| Formula | Space group | Case | Theory | Remark | Result |
|---|---|---|---|---|---|
| Sn2Hf | Cmcm, No. 63 | - | DFT-r2SCAN | - | density of states N(E) averaged over approximately EF ± 0.4 eV 0.348 states/eV per atom |
| MoVTi8 | P4/m, No. 83 | superlattice, 1/1 stacking | MGGAC | - | density of states N(E) averaged over approximately EF ± 0.4 eV 1.619 states/eV per atom |
| SnSi4C | Cm, No. 8 | - | DFT-r2SCAN | doubtful: the k-mesh, or the interpolation on it, may be too coarse | density of states N(E) averaged over approximately EF ± 0.4 eV 0.134 states/eV per atom |
| SnPd2CaSi | I4mm, No. 107 | - | DFT-PBEsol | - | density of states N(E) averaged over approximately EF ± 0.4 eV 0.507 states/eV per atom; highest phonon frequency at q = 0 for the cell used in the calculation 324.5 cm^-1 |